[transition-state theory on r2SCAN+rVV10] H-terminated Si(111) (one H per surface Si atom), etch step (*Si)3SiBr + HF(g) → (*Si)2SiBrF + *SiH (HF breaking the Si-Si back bond), supercell cross-section 1.15 nm² (remark: this method missed its lab check on barriers; other bonds change too): log10 of the rate of crossing the barrier in s⁻¹ (from the gas at 1 Torr, per free site, 25 °C) = -26.4, log10 of the rate of crossing the barrier in s⁻¹ (from the gas at 1 Torr, per free site, 250 °C) = -13.9, log10 of the rate of crossing the barrier in s⁻¹ (from the gas at 1 Torr, per free site, 600 °C) = -7.2, log10 of the rate constant of crossing the barrier in s⁻¹ (from the adsorbed state, 25 °C) = -20.7, log10 of the rate constant of crossing the barrier in s⁻¹ (from the adsorbed state, 250 °C) = -6.9
[transition-state theory on HSE06-D3(BJ)//r2SCAN+rVV10] OH-covered amorphous SiO2 (4.1 nm⁻²), etch step (*O)3Si(OH) + HCl(g) → (*O)2SiCl(OH) + *OH (HCl breaking the Si-O back bond), four-coordinate silicon site, initial bond distances to oxygen 1.59, 1.61, 1.64 and 1.65 Å, 1.45 nm² cell (remark: r2SCAN+rVV10 missed its lab check on barriers; one patch of a glass that a learned potential made; one site of one small amorphous model; the surface is metastable, as it has a lower form): log10 of the rate of crossing the barrier in s⁻¹ (from the gas at 1 Torr, per free site, 25 °C) = -12.1, log10 of the rate of crossing the barrier in s⁻¹ (from the gas at 1 Torr, per free site, 250 °C) = -6.0, log10 of the rate of crossing the barrier in s⁻¹ (from the gas at 1 Torr, per free site, 600 °C) = -2.7, log10 of the rate constant of crossing the barrier in s⁻¹ (from the adsorbed state, 25 °C) = -9.8, log10 of the rate constant of crossing the barrier in s⁻¹ (from the adsorbed state, 250 °C) = -0.4, log10 of the rate constant of crossing the barrier in s⁻¹ (from the adsorbed state, 600 °C) = 4.6